Simulation summary

NbFe10Co18Ni4Cu2Ga13 (space group Pm), (001) slab; DFT (r2SCAN) (remark: on the NbNi2Cu2Ga3 side of (001), N next to Cu and Nb, H to Cu, Nb and Ni); dissociative chemisorption energy of NH3 with fragments on neighbouring sites at the r²SCAN level -1.38 eV